Calculated properties

1. RuRb<sub>2</sub>Br<sub>6</sub> in Fm-3m, No. 225: HSE06 theoretical least direct gap 1.62 eV
2. RhFe<sub>3</sub>Zn<sub>2</sub>O<sub>8</sub> in R-3m, No. 166: HSE06 theoretical least direct gap 2.51 eV
3. PbSe in P6<sub>3</sub>/mmc, No. 194: HSE06 theoretical least direct gap 1.62 eV, theoretical band gap with spin-orbit coupling 0.73 eV, theoretical least direct gap with spin-orbit coupling 0.73 eV; vs lab value: PbSe (phase not stated): band gap = 0.26 eV (298 K, direct, at L, optical absorption); PbSe (rocksalt, Fm-3m): smallest direct gap = 0.29 eV (300 K)
4. PuNiK<sub>2</sub>O<sub>6</sub> in I4/mmm, No. 139: HSE06 theoretical least direct gap 1.28 eV
5. AgYTeSe in Cmm2, No. 35: HSE06 theoretical least direct gap 1.35 eV, theoretical band gap with spin-orbit coupling 1.35 eV, theoretical least direct gap with spin-orbit coupling 1.35 eV
6. FeBa<sub>2</sub>TeO<sub>6</sub> in I4/mmm, No. 139: HSE06 theoretical least direct gap 2.10 eV, theoretical band gap with spin-orbit coupling 1.72 eV
7. AlNpO3 in R-3c: r2SCAN theoretical least direct gap 1.59 eV, theoretical band gap with spin-orbit coupling 1.28 eV
8. Pu<sub>3</sub>ICl<sub>7</sub> in P3m1, No. 156: HSE06 theoretical least direct gap 0.14 eV
9. Fr2Sn(NH2)6 in P-3: HSE06 theoretical least direct gap 3.68 eV, theoretical band gap with spin-orbit coupling 3.60 eV, theoretical least direct gap with spin-orbit coupling 3.60 eV
10. Al<sub>10</sub>PtBa<sub>3</sub>O<sub>20</sub> in C2/m, No. 12: HSE06 theoretical least direct gap 4.66 eV, theoretical band gap with spin-orbit coupling 4.65 eV, theoretical least direct gap with spin-orbit coupling 4.68 eV
11. TlAgMnBr6 in P312: HSE06 theoretical least direct gap 0.46 eV
12. Na-ordered P2-Co<sub>2</sub>NaO<sub>4</sub> in Pmmn, No. 59: HSE06 theoretical least direct gap 2.34 eV
13. Tl2NbOCl5 in I4mm: HSE06 theoretical least direct gap 3.17 eV, theoretical band gap with spin-orbit coupling 2.97 eV, theoretical least direct gap with spin-orbit coupling 3.14 eV
14. Sn<sub>3</sub>Mg<sub>8</sub>Ge in Pm-3m, No. 221: r2SCAN theoretical least direct gap 0.36 eV, theoretical band gap with spin-orbit coupling 0.22 eV
15. ThTl<sub>2</sub>Br<sub>4</sub>Cl<sub>2</sub> in C2/m, No. 12: r2SCAN+rVV10 theoretical least direct gap 3.89 eV, theoretical band gap with spin-orbit coupling 3.50 eV
16. BaRb<sub>2</sub>O<sub>2</sub> in P-3m1, No. 164: HSE06 theoretical least direct gap 2.83 eV, theoretical band gap with spin-orbit coupling 2.40 eV
17. SrAg2PdCl6 in P1: r2SCAN+rVV10 theoretical least direct gap 1.45 eV
18. CeCs<sub>2</sub>Cl<sub>6</sub> in Fm-3m, No. 225: HSE06 theoretical least direct gap 3.35 eV, theoretical band gap with spin-orbit coupling 3.26 eV
19. Rb3Tl3MgBr8 in R-3m: HSE06 theoretical least direct gap 4.27 eV, theoretical band gap with spin-orbit coupling 3.99 eV, theoretical least direct gap with spin-orbit coupling 3.99 eV
20. orthorhombic CuYCaSeS2 in Cmcm, no. 63: r2SCAN theoretical least direct gap 1.50 eV
21. HgCa<sub>2</sub>Tl<sub>3</sub>F<sub>9</sub> in P-3m1, No. 164: HSE06 theoretical least direct gap 5.17 eV, theoretical band gap with spin-orbit coupling 5.03 eV, theoretical least direct gap with spin-orbit coupling 5.06 eV
22. Ca<sub>3</sub>TeO<sub>6</sub> in R3, No. 146: r2SCAN theoretical least direct gap 4.47 eV, theoretical band gap with spin-orbit coupling 4.17 eV
23. Bi<sub>2</sub>Se<sub>2</sub>S in R-3m, No. 166: GW (G0W0 from r2SCAN) theoretical least direct gap 0.86 eV, quasiparticle weight at valence top 0.76, quasiparticle weight at conduction bottom 0.79
24. Ni3O(OH)4 in P-3m1: HSE06 theoretical least direct gap 4.67 eV